Calculated properties

We ran vdW-DF2 on NH2 on TiN(111) with the next N layer replaced by a full layer of O (intact molecule, surface coverage 1.08 nm^-2) (remark: not checked against measurements; an idealized termination; a bond of the surface opens) and found that its Ead (negative values indicate attraction to the surface) is -3.37 eV.
We ran ωB97M-V/C-PCM//B3LYP-D4 on HBr attack on a GaCl2(H2O)-SbH2 cluster representing GaSb with Ga–Sb bond rupture in aqueous medium (3 additional explicit water molecules, 1 M preassociated etchant, incoming ligand binds to the metal first) (remark: this method missed its lab check; the metal has fewer neighbors than in many solids, so may react far more easily than its film; the metal may hold too few waters; ωB97M-V's barriers on metals are below measured ones) and found that its Gibbs free energy of activation ΔG‡ at 25 °C for the greatest climb from the reactants or any previously reached minimum is 78.0 kJ mol⁻¹ and its log10 of the reaction rate per bond in 1/s from the Eyring equation at 25 °C with the preassociated etchant complex at 1 M is -0.9.
We ran scalar-relativistic PBE0 on a neutral Pt atom interacting with a neutral Bi atom in vacuum (lowest-energy state found, with respect to the isolated atoms) (remark: not checked against measurements) and found that its potential energy of interaction with the atoms 1 Å apart is 397.7 eV and its potential energy of interaction with the atoms 1.1 Å apart is 254.8 eV.
We ran DFT-HSE06 on the O-site N dopant in amorphous InGaZnO (In/Ga/Zn = 4/2/3) (at the oxygen site bound to gallium at 1.89 and 1.92 Å and to indium at 2.29 and 2.30 Å prior to defect formation) (remark: a learned potential made the glass; not checked against measurements, and a related check on crystals missed; a single hole may be bound too weakly; one site in one model) and found that its effective electron–electron correlation energy U is -0.38 eV.
When gaseous Rh(PF3)⁺ (triplet, cation of: (trifluorophosphine)rhodium) is calculated with ωB97M-V//ωB97X-D3(BJ) (remark: the singlet is spin-contaminated, so the true gap is probably about twice this), the ΔE_elec(singlet − triplet) is 0.22 eV.
When wurtzite AlN co-doped with Zn (16.7% of cation sites) and Si (16.7% of cation sites) ((0001) layer biaxially strained by +2%, one Al32Zn8Si8N48 quasirandom cell, no configurational averaging) is calculated with DFT (LDA) (remark: the same calculation in r2SCAN+rVV10 missed its lab check), the εxx^∞ (x ⊥ c) is 4.82 and the out-of-plane optical dielectric constant (parallel to c) is 4.98.
We ran r²SCAN + harmonic transition-state theory on a Si dangling bond (backed by three O) near the interface of SiO2 on the polar faces of 4H-SiC (4.6 Å into the amorphous SiO2 from interface 1, the Si face, (0001), of 4H-SiC against SiO2, total charge 0, reaction: Si-Cl + H2O → Si-OH + HCl) (remark: one path at one site in one model; an end point may not be fully relaxed; a higher saddle may be missing; only H's modes are counted, with one too many at the saddle; no tunnelling; not checked against measurements) and found that its H/D KIE for the forward step at 125 °C is 1.0 and its H/D KIE for the forward step at 400 °C is 1.0.
When monoclinic (P21/c) Hf0.5Zr0.5O2 with Al on 9.38% of the cation sites and P on 9.38% of the cation sites (stress-free, one quasi-random Hf13Zr13Al3P3O64 cell) is calculated with r²SCAN+rVV10, the Bader charge of Al (average) is 2.60 e, the Bader charge of Hf (average) is 2.72 e, the Bader charge of Zr (average) is 2.68 e, the Bader charge of P (average) is 3.87 e and the Bader charge of O (average) is -1.40 e.